- trigonal Mg4H2O5 (space group P-3m1), sheet, N = 2 layers: PBE+D3(BJ) valence band maximum below the vacuum level 3.63 eV
- trigonal Ca2NH (space group P-3m1), (10-10) face, 15.0 Å thick film: HSE06@PBE EA 1.30 eV
- CoNiAl5 (space group Cm), (010) surface, 4.2 Å film: PBE (remark: doubtful: it includes the strain energy of another functional's geometry) γ_surf 1.38 J/m²
- Mg4ZnO5 (space group Immm), (010) surface, 8.4 Å film: LDA (remark: doubtful: it includes the strain energy of another functional's geometry) γ_surf 1.20 J/m²
- hexagonal ReRu3 (space group P63/mmc), (0001) face, 8.7 Å thick film: SevenNet-0 (machine-learned potential) γ_surf 2.56 J/m²
- monoclinic Ge3Sn2SiN8 (space group Pm): PBE theoretical density 5.176 g/cm3, ⟨dNN⟩ 1.851 Å, lattice parameter along the a axis 8.220 Å, b-axis lattice constant 3.192 Å, c-axis lattice parameter 8.243 Å, β angle of the conventional unit cell 117.9 °
- zinc-blende AlAs, substitutional germanium on the arsenic site, 1 in every 27 substituted: PBE energy of substitution 1.91 eV
- orthorhombic AuPb2Sn2 (space group Aea2), (100) face, 6.9 Å thick film: PBE calculated electronic band gap 0.00 eV